MgO (magnesium oxide) in P6$_3$mc, #186 by r²SCAN+SOC → calculated smallest direct gap 4.316 eV; vs measured: MgO (Fm-3m): band gap 7.7 eV (direct, optical)
SiC in Imm2 by WC → calculated smallest direct gap 1.697 eV; vs measured: SiC (3C, F-43m): smallest direct gap 5.8 eV (X5v-X1c critical point transition, assigned with band calculation, reflectivity)